formula	space group	system	method	result
Ca4Ge3Si	Pm	partner: GaN(10-10), face: (2 1 0)	DFT-PBEsol	adhesion energy per unit area on GaN(10−10) calculated with PBEsol 1.83 J/m2; Wad/W_coh with GaN(10−10) (PBEsol) 1.24
Ca4Tl3Sn	P4/mmm	partner: GaN(10-10)	DFT-PBEsol	adhesion energy per unit area on GaN(10−10) calculated with PBEsol 1.78 J/m2; Wad/W_coh with GaN(10−10) (PBEsol) 1.38; excess energy of the interface with the (10−10) face of GaN from DFT-PBEsol 0.64 J/m2